ZB gallium monoarsenide, arsenic monovacancy next to a gallium-on-arsenic antisite, charge +2, spin 1/2, about Cs symmetry, nucleus: As with 4 Ga at 2.43 to 2.46 Å, 4.02 Å from the atom with the most spin, mean of 2 alike by r2SCAN on HSE06 geometries (remark: probably depends on the cell's size; rough, as it's sensitive to the k-mesh) -> ⁷⁵As nuclear quadrupole coupling constant -11.6 MHz